Formula	Space group	Case	Theory	Slip vector length [Å]
Cu-Pd compound Cu3Pd	Pm-3m	slip by 1/2[1-10] on (111), d = 2.12 Å between the atomic planes on either side of the cut	r²SCAN	2.597
Ta (elemental tantalum)	Im-3m	slip by [001] on (110)	r²SCAN	3.305
Sc	P63/mmc	slip by 1/3[-12-10] on (10-11)	r²SCAN	3.329
CaF2 (calcium difluoride)	Fm-3m	slip by 1/2[1-10] on (110), d = 1.92 Å between the atomic planes on either side of the cut	r²SCAN	3.846
AlAs (aluminium arsenide)	F-43m	slip by 1/6[11-2] on (111), glide set, free-hole concentration of 10×10²⁰ cm⁻³	r²SCAN	2.318
WC (tungsten monocarbide)	P-6m2	slip by 1/3[11-20] on (0001)	r²SCAN	2.913
InP (indium monophosphide)	F-43m	slip by 1/2[1-10] on (111), on the shuffle plane, slip plane stretched equibiaxially by 2%	r²SCAN	4.260
TiC (titanium(IV) carbide)	Fm-3m	slip by 1/2[1-10] on (110)	r²SCAN	3.060